| crystal | system | theory | remark | result |
|---|---|---|---|---|
| OH-terminated amorphous SiO2 (4.1 OH nm⁻²) | reaction O-H* + MoCl5 → O-MoCl4* + HCl at a full inhibitor layer of 1,3-diisopropylimidazol-2-ylidene (bound by IiPr + H* → C9H17N2*; 0.7 per nm²), in-plane cell area 1.45 nm² | rev-vdW-DF2//r2SCAN+rVV10 | not checked against measurements; one patch of a glass that a learned potential made; the slab has a lower form | ΔE_r for forming the adsorbed products from the non-interacting reactants -1.16 eV; reaction energy between isolated reactants and isolated products -0.61 eV |
| pristine Ru(0001) | reaction [C6H17N2Si]* + Ru(chd)(CO)3 → [C6H17N2Si]Ru(chd)(CO)2* + CO (Ru(chd)(CO)3 = tricarbonyl(1,3-cyclohexadiene)ruthenium) at a full inhibitor layer of bis(dimethylamino)dimethylsilane (bound by SiMe2(NMe2)2 → SiC6H17N2* + ½ H2; 1.9 per nm²), in-plane cell area 1.57 nm² | rev-vdW-DF2//r2SCAN+rVV10 | not checked against measurements | reaction energy between isolated reactants and isolated products 1.13 eV |
| surface reaction CH3CCCCH3(ads) + O(ads) → CH3CCCCH2(ads) + OH(ads) on Mo(110) | - | RPBE//rev-vdW-DF2 | not checked against measurements | reaction energy relative to isolated adsorbed species, without coadsorbate interactions 1.09 eV |
| W(110) with a terrace F density of 0.9 per nm² | etch step *WF4 + *F → WF5(g) (the W is an adatom, and takes F from the terrace), 1.13 nm² slab cell | RPBE//r2SCAN+rVV10 | not checked against measurements; the open-shell product is less sure | E_rxn to the isolated products 2.91 eV; desorption energy of the product molecule 2.28 eV; energy to desorb the gaseous product from its lowest-energy adsorbed form found 2.35 eV |
| H-transfer step from adsorbed CH2CHCHCHO to the Ir(211) surface, CH2CHCHCHO* → CH2CHCHCO* + H* | - | RPBE//rev-vdW-DF2 | not checked against measurements | reaction energy relative to isolated adsorbed species, without coadsorbate interactions -0.09 eV |
| reaction Rh(hfac)(CO)2* + O* → Rh(CO)2* + CF3C(O)2CHC(CF3)O* on Rh(111) | hfac: hexafluoroacetylacetonate | optB88-vdW//rev-vdW-DF2 | this method puts whole depositions too far uphill | reaction energy relative to isolated adsorbed species, without coadsorbate interactions 1.03 eV |
| amorphous HfO2 with 6.7 OH per nm² | reaction O-H* + Ti(NMe2)4 → O-Ti(NMe2)3* + HNMe2 (Ti(NMe2)4 = tetrakis(dimethylamido)titanium), 1.19 nm² cell | optB88-vdW//r2SCAN+rVV10 | not checked against measurements; one patch of a glass that a learned potential made; other bonds change too | ΔE_r for forming the adsorbed products from the non-interacting reactants -2.55 eV; reaction energy between isolated reactants and isolated products -1.70 eV; desorption energy E_des of the gas-phase product 0.84 eV |
| pristine Cu(111) | reaction Ru(tmm)(CO)3 → Ru(tmm)(CO)2* + CO* (Ru(tmm)(CO)3 = tricarbonyl(trimethylenemethane)ruthenium) at a full inhibitor layer of aniline (bound by aniline → C6H6N* + ½ H2; 5.4 per nm²), in-plane cell area 1.48 nm² | rev-vdW-DF2//r2SCAN+rVV10 | not checked against measurements; a surface atom is drawn up, over an unknown barrier | ΔE_r for forming the adsorbed products from the non-interacting reactants 1.69 eV |